{"formula": "Lu2Ni12P7", "sg": "P-6", "xc": "r2SCAN meta-GGA", "ΔH_f [eV per atom]": -0.80}
{"formula": "AlSbO4", "sg": "P21212", "xc": "HSE06 hybrid DFT", "ΔH_f [eV per atom]": -2.11}
{"formula": "HfNa₂Cl₆", "sg": "#19", "xc": "r2SCAN+rVV10", "ΔH_f [eV per atom]": -2.19, "lab value": "HfNa2Cl6 (phase not stated): formation enthalpy -1857 kJ/mol (298 K)"}
{"formula": "CaSn3As4", "sg": "Pm-3m", "xc": "r2SCAN+rVV10", "ΔH_f [eV per atom]": -0.32}
{"formula": "CdYGe", "sg": "#139", "xc": "r2SCAN meta-GGA", "ΔH_f [eV per atom]": -0.67}
{"formula": "BaMg2Sb2", "sg": "I4/mmm", "xc": "r2SCAN meta-GGA", "ΔH_f [eV per atom]": -0.93}
{"formula": "Hg₆LuLi", "sg": "#187", "xc": "r2SCAN meta-GGA", "ΔH_f [eV per atom]": -0.27}
{"formula": "ordered Hg₀.₅Cd₀.₅S", "sg": "#15", "xc": "r2SCAN+rVV10", "ΔH_f [eV per atom]": -0.49}
{"formula": "AgCsO", "sg": "#63", "xc": "DFT (PBEsol)", "ΔH_f [eV per atom]": -0.76}
{"formula": "VHfSi", "sg": "#139", "xc": "r2SCAN meta-GGA", "ΔH_f [eV per atom]": -0.76}
{"formula": "Al₃NiMg₃Si₂", "sg": "#189", "xc": "r2SCAN meta-GGA", "ΔH_f [eV per atom]": -0.23}
{"formula": "NiLiNaF₆", "sg": "#149", "xc": "r2SCAN+U", "ΔH_f [eV per atom]": -2.34}
{"formula": "TlCsSe", "sg": "#156", "xc": "r2SCAN+rVV10", "ΔH_f [eV per atom]": -0.87}
{"formula": "SnGeTe2", "sg": "P4/mmm", "xc": "vdW-DF3-opt2", "ΔH_f [eV per atom]": -0.16}
{"formula": "MnNa₂TeO₆", "sg": "#146", "xc": "r2SCAN+U", "ΔH_f [eV per atom]": -1.76}
{"formula": "CaDyS2", "sg": "Fd-3m", "xc": "DFT (PBEsol)", "ΔH_f [eV per atom]": -2.16}
{"formula": "PtLaAs", "sg": "#109", "xc": "r2SCAN meta-GGA", "ΔH_f [eV per atom]": -1.45}
{"formula": "CrSrF₆", "sg": "#2", "xc": "r2SCAN+U", "ΔH_f [eV per atom]": -3.31}
{"formula": "CoB₂N₂", "sg": "#156", "xc": "r2SCAN meta-GGA", "ΔH_f [eV per atom]": -0.88}
{"formula": "Al₂Ag", "sg": "#139", "xc": "DFT (PBEsol)", "ΔH_f [eV per atom]": -0.02}
{"formula": "BiAu₂", "sg": "#227", "xc": "r2SCAN meta-GGA", "ΔH_f [eV per atom]": 0.02}
{"formula": "SnAuKS₄", "sg": "#2", "xc": "r2SCAN+rVV10", "ΔH_f [eV per atom]": -0.53}
{"formula": "RbHgCO₃F", "sg": "#187", "xc": "r2SCAN meta-GGA", "ΔH_f [eV per atom]": -1.56}
{"formula": "CdSb₂S₃I₂", "sg": "#12", "xc": "r2SCAN+rVV10", "ΔH_f [eV per atom]": -0.45}
{"formula": "Pt2Be3", "sg": "I4/mmm", "xc": "r2SCAN+rVV10", "ΔH_f [eV per atom]": -0.65}
{"formula": "CuHS", "sg": "#62", "xc": "r2SCAN+D4", "ΔH_f [eV per atom]": -0.18}
{"formula": "LiClF₂", "sg": "#5", "xc": "r2SCAN meta-GGA", "ΔH_f [eV per atom]": -1.74}
{"formula": "GaNiSi₂", "sg": "#156", "xc": "r2SCAN+rVV10", "ΔH_f [eV per atom]": -0.25}
{"formula": "TiCuAuZn", "sg": "F-43m", "xc": "r2SCAN meta-GGA", "ΔH_f [eV per atom]": -0.28}
{"formula": "BaTe₃", "sg": "#113", "xc": "r2SCAN+rVV10", "ΔH_f [eV per atom]": -1.08}
{"formula": "Sr2TlN", "sg": "Cmcm", "xc": "rev-vdW-DF2", "ΔH_f [eV per atom]": -0.61}
{"formula": "InHgMg", "sg": "#107", "xc": "r2SCAN meta-GGA", "ΔH_f [eV per atom]": -0.13}